DFT (PBEsol) predicts that the band of the rock of CH3 bonded to O (6 modes per cell) at the reacting site before the step O-Hf(OMe)3* + H2S → O-Hf(OMe)2(SH)* + MeOH (earlier: Hf(OMe)4 monomer binds at O-H and loses OMe as MeOH) on α-cristobalite SiO2(101) with 4.9 single silanols per nm² (1.6 nm² cell) (remark: not checked against measurements; rough, from few k-points) has an IR band intensity per simulation cell (sum over both field directions parallel to the surface) of 66 km/mol.